* Ba(NO3)Cl (#62): r²SCAN nearest neighbours (N–O) 1.24 Å, nearest neighbours (Ba–O) 2.94 Å, nearest neighbours (Cl–O) 3.10 Å